Calculated properties

compound	space group	theory	remark	ΔH_f [eV atom⁻¹]
CaCo2P2	I4/mmm	DFT-HSE06	doubtful: it includes the strain energy of another functional's geometry	-0.75
NiCu3	P4/mmm, tetragonal	DFT-PBEsol	-	0.01
Cu2Pt9Fe	P4/mmm, tetragonal	PET-OMat-S (machine-learned potential)	-	-0.15
AuAgNa2Se2	P-6m2, hexagonal	PET-OMat-S (machine-learned potential)	-	-0.57
HfBi2N2S2	I4/mmm, tetragonal	DFT-r2SCAN	doubtful: it includes the strain energy of another functional's geometry	-0.50
AgCaF4	I4/mcm, tetragonal	SevenNet-l3i5 (machine-learned potential)	-	-2.58
AlCu7	Fm-3m, cubic	PET-OMAD-S (machine-learned potential)	-	-0.09
RhFeO4	I41md, tetragonal	DFT (LDA)	doubtful: it includes the strain energy of another functional's geometry	-1.48
ScSe5	Cmcm	HSE06+D3(BJ)	doubtful: it includes the strain energy of another functional's geometry	-0.68
FeY2BiO6	R3, rhombohedral	DFT (LDA)	not the ground state; doubtful: it includes the strain energy of another functional's geometry	-2.58
PtKH3	P63/mmc, hexagonal	RPA@r2SCAN	doubtful: it includes the strain energy of another functional's geometry	-0.13
LaNiO3	Pm-3m	DFT-PBEsol	-	-2.28